the reactant complex of the gas-phase protolysis AlCl2F + HCl → AlCl3 + HF (singlet) was studied in r²SCAN-D4//ωB97X-D3(BJ) (remark: not checked against measurements), where its ΔH_298 with respect to the isolated reactants equals -42.9 kJ mol⁻¹. the entrance-channel complex of the gas-phase Al(CH3)2Cl + NH2 → Al(CH2)(CH3)Cl + NH3 abstraction (S = 1/2) was studied in r²SCAN-D4//ωB97X-D3(BJ) (remark: not checked against measurements), where its ΔH_298 with respect to the isolated reactants equals -140.8 kJ mol⁻¹. the reactant complex of the gas-phase ligand exchange Mo(N(CH3)2)4 + AlCl3 → Mo(N(CH3)2)3Cl + Al(N(CH3)2)Cl2 (in the singlet electronic state) was studied in PBE0-D3(BJ)//ωB97X-D3(BJ) (ωB97X-V for some structures) (remark: not checked against measurements; spin-contaminated), where its ΔH_298 with respect to the isolated reactants equals -182.4 kJ mol⁻¹. Within ωB97M-V//ωB97X-D3(BJ), the product complex of the gas-phase protolysis NiCp2 + CH3CH2OH → Ni(CH3CH2O)Cp + CpH (total spin 1) (remark: not checked against measurements) is found to have a ΔH_298 with respect to the isolated reactants of 53.9 kJ mol⁻¹. the prereaction complex for gas-phase formation of Zr(CH3O)2Cl2 and HCl from Zr(CH3O)Cl3 and CH3OH by protonolysis (in the singlet electronic state) was studied in ωB97M-V//ωB97X-D3(BJ) (remark: not checked against measurements), where its ΔH_298 with respect to the isolated reactants equals -80.4 kJ mol⁻¹. the entrance-channel complex of the gas-phase YCl3 + SiCl3 → YCl2 + SiCl4 abstraction (S = 1/2) was studied in PBE0-D3(BJ)//ωB97X-D3(BJ) (remark: not checked against measurements), where its ΔH_298 with respect to the isolated reactants equals -67.5 kJ mol⁻¹. Within ωB97M-V//ωB97X-D3(BJ), the reactant complex of the gas-phase protolysis RhCl3 + CH3CH2OH → Rh(CH3CH2O)Cl2 + HCl (singlet) (remark: not checked against measurements; a ground state's spin is unsure) is found to have a ΔH_298 with respect to the isolated reactants of -114.6 kJ mol⁻¹. the prereaction complex for gas-phase formation of Al(NH2)3 and HCl from Al(NH2)2Cl and NH3 by protonolysis (in the singlet electronic state) was studied in PBE0-D3(BJ)//ωB97X-D3(BJ) (remark: not checked against measurements), where its ΔH_298 with respect to the isolated reactants equals -103.5 kJ mol⁻¹. the product complex of the gas-phase protolysis Rh(MeCp)(chd) + CH3OH → Rh(CH3O)(chd) + MeCpH (singlet; MeCpH: 1-methylcyclopentadiene, chd: 1,3-cyclohexadiene) was studied in PBE0-D3(BJ)//ωB97X-D3(BJ) (remark: not checked against measurements), where its ΔH_298 with respect to the isolated reactants equals 91.2 kJ mol⁻¹. the prereaction complex for gas-phase formation of Zr(CH3CH2O)Cl3 and HCl from ZrCl4 and CH3CH2OH by protonolysis (in the singlet electronic state) was studied in ωB97M-V//ωB97X-D3(BJ) (remark: not checked against measurements), where its ΔH_298 with respect to the isolated reactants equals -83.8 kJ mol⁻¹. an intermediate minimum on the potential energy surface for the gas-phase ligand exchange TaHCl4 + BH3 → TaH2Cl3 + BH2Cl (singlet state, old and new bonds both present) was studied in r²SCAN-D4//ωB97X-D3(BJ) (remark: not checked against measurements), where its ΔH_298 with respect to the isolated reactants equals -85.1 kJ mol⁻¹. Within PBE0-D3(BJ)//ωB97X-D3(BJ), the reactant complex of the gas-phase reaction Ru(acac)2(CO) + SiH3NHSiH3 → RuH(N(SiH3)2)(acac)2(CO) (singlet; second reactant: a molecular model of an imide bridge; surface modeled: silicon nitride; acac: acetylacetonate) (remark: not checked against measurements) is found to have a ΔH_298 with respect to the isolated reactants of -91.5 kJ mol⁻¹. an intermediate of the gas-phase ligand exchange Ti(CH3)2Cp2 + AlCl3 → Ti(CH3)2CpCl + AlCpCl2 (singlet state, old and new bonds both present) was studied in PBE0-D3(BJ)//ωB97X-D3(BJ) (remark: not checked against measurements), where its ΔH_298 with respect to the isolated reactants equals -21.4 kJ mol⁻¹. the reactant complex of the gas-phase protolysis RuCl4 + HN(CH3)2 → Ru(N(CH3)2)Cl3 + HCl (singlet) was studied in r²SCAN-D4//ωB97X-D3(BJ) (remark: not checked against measurements; a ground state's spin is unsure; spin-contaminated), where its ΔH_298 with respect to the isolated reactants equals -123.9 kJ mol⁻¹. Within PBE0-D3(BJ)//ωB97X-D3(BJ), the product complex of the gas-phase protolysis MnCp2 + CH3OH → Mn(CH3O)Cp + CpH (sextet) (remark: not checked against measurements; a ground state's spin is unsure) is found to have a ΔH_298 with respect to the isolated reactants of 9.2 kJ mol⁻¹. an intermediate of the gas-phase ligand exchange Ta((CH3)3CN)(N(CH3)2)3 + SiH2I2 → Ta((CH3)3CN)(N(CH3)2)2I + SiH2IN(CH3)2 (singlet state, old and new bonds both present) was studied in r²SCAN-D4//ωB97X-D3(BJ) (remark: not checked against measurements), where its ΔH_298 with respect to the isolated reactants equals -28.9 kJ mol⁻¹. Within ωB97M-V//ωB97X-D3(BJ), the prereaction complex for gas-phase formation of RhI3 and HCl from RhClI2 and HI by protonolysis (in the singlet electronic state) (remark: not checked against measurements; a ground state's spin is unsure) is found to have a ΔH_298 with respect to the isolated reactants of -46.3 kJ mol⁻¹. Within PW6B95-D3(BJ)//ωB97X-D3(BJ), an intermediate of the gas-phase protolysis TaI5 + HN(CH3)2 → Ta(N(CH3)2)I4 + HI (on the singlet surface, old H-N bond retained and new Ta-N bond formed, other reacting bonds absent) (remark: not checked against measurements) is found to have a ΔH_298 with respect to the isolated reactants of 11.6 kJ mol⁻¹. Within PW6B95-D3(BJ)//ωB97X-D3(BJ), an intermediate of the gas-phase ligand exchange Ta((CH3)3CN)(N(CH3)2)3 + AlH(CH3)2 → TaH((CH3)3CN)(N(CH3)2)2 + Al(N(CH3)2)(CH3)2 (singlet state, old and new bonds both present) (remark: not checked against measurements) is found to have a ΔH_298 with respect to the isolated reactants of -152.9 kJ mol⁻¹. Within PBE0-D3(BJ)//ωB97X-D3(BJ), the reactant complex of the gas-phase abstraction Rh(EtCp)(chd) + Br → Rh(cyclo[C(CH2CH2)CHCHCHCH])(chd) + HBr (doublet; chd: 1,3-cyclohexadiene) (remark: not checked against measurements) is found to have a ΔH_298 with respect to the isolated reactants of -107.2 kJ mol⁻¹. Within PW6B95-D3(BJ)//ωB97X-D3(BJ), an intermediate complex in the gas-phase oxidative addition reaction of RhCl3 with GeH4 yielding RhH(GeH3)Cl3 (singlet state, old and new bonds both present) (remark: not checked against measurements; a ground state's spin is unsure) is found to have a ΔH_298 with respect to the isolated reactants of -52.7 kJ mol⁻¹. the reactant complex of the gas-phase oxidative addition Ir(MeCp) + H2S → IrH(MeCp)(SH) (total spin 1) was studied in PBE0-D3(BJ)//ωB97X-D3(BJ) (remark: not checked against measurements; strong spin-orbit coupling is left out), where its ΔH_298 with respect to the isolated reactants equals -171.5 kJ mol⁻¹. an intermediate of the gas-phase ligand exchange Ir(CH3)3F3 + Al(CH3)3 → Ir(CH3)4F2 + Al(CH3)2F (doublet, whose only reacting bonds are the old Al-C and the new Al-F, off the path) was studied in PBE0-D3(BJ)//ωB97X-D3(BJ) (remark: not checked against measurements; strong spin-orbit coupling is left out), where its ΔH_298 with respect to the isolated reactants equals -187.1 kJ mol⁻¹. the exit-channel complex of the protolysis PtF6(g) + CH3SH(g) → Pt(CH3S)F5(g) + HF(g) (total spin 1) was studied in PBE0-D3(BJ)//ωB97X-D3(BJ) (remark: not checked against measurements; strong spin-orbit coupling is left out), where its ΔH_298 with respect to the isolated reactants equals -295.4 kJ mol⁻¹.